Computed values

The point defect Cu_In in bixbyite In2O3 in Ia-3, cubic (charge 0, spin 1, on the In site with 6 O at a mean 2.18 Å, about S6 symmetry, nucleus: In with 6 O at 2.14 to 2.23 Å, 6.36 Å from the atom with the most spin, mean of 6 alike) was studied in PBEsol on HSE06 geometries (remark: the isotropic part lacks core polarization), where its isotropic ¹¹⁵In hyperfine coupling a equals -1.35 MHz and its axial ¹¹⁵In hyperfine coupling b (A∥ = a + 2b) equals 0.06 MHz.